Computed values

Compound	Case	Theory	Remark	ΔETS (vs. separated reactants) [eV]	Activation barrier relative to the adsorbed state [eV]
methylated amorphous SiO2 with 2.8 × 10¹⁴ Si-CH3/cm² and 1.4 × 10¹⁴ OH/cm² (SiOCH model)	reaction [C5H9O2]* + Ru(tmm)(CO)3 → [C5H9O2]Ru(tmm)(CO)2* + CO (Ru(tmm)(CO)3 = tricarbonyl(trimethylenemethane)ruthenium) at a full inhibitor layer of pivalic acid (bound by tBuCOOH + OH* → C5H9O2* + H2O; 0.7 per nm²), surface cell area 1.45 nm²	rev-vdW-DF2//r2SCAN+rVV10	not checked against measurements; an unconfirmed saddle; one patch of a glass that a learned potential made; the slab may have a lower form	1.72	2.21